{"formula": "WC-type ZrSe(11-20) surface", "case": "5.3 Å thin film", "xc": "DFT-r2SCAN", "mean nearest-neighbour distance [Å]": 2.722, "separation of the film's two opposite outermost atomic planes [Å]": 4.055, "closest atom–atom distance [Å]": 2.703}
{"formula": "PtRh3Ir3(0001) surface", "sg": "R-3, No. 148", "case": "8.8 Å thin film", "xc": "DFT-r2SCAN", "mean nearest-neighbour distance [Å]": 2.652, "separation of the film's two opposite outermost atomic planes [Å]": 6.757, "closest atom–atom distance [Å]": 2.635}